DFT results

reaction hfac* → CHC(CF3)O* + CF3CO* on Ir(100), hfac: hexafluoroacetylacetonate by rev-vdW-DF2 => d(C–C) at the saddle point for the bond being cleaved 2.03 Å, rigid-slab imaginary frequency at the first-order saddle point, given as a positive number 191 1/cm, net atomic Bader charges summed over the adsorbate in the transition state -0.99 e, ΔZPE‡ (forward) -0.05 eV